Calculated properties

SiO2 on Si0.5Ge0.5(001) strained to Si, Si dangling bond (backed by two Si and one Ge, a centre of the Pb family) with N in place of the Si near the interface, 0.9 Å into the Si0.5Ge0.5 from interface 1 | r2SCAN meta-GGA (remark: one site in one model; shallow levels aren't counted) | q (E_VBM ≤ E_F ≤ E_CBM, Si0.5Ge0.5) 0.00 e